## Sm2Mn3Sb4S12 (space group C2/m)
r²SCAN results
formation energy: -1.03 eV per atom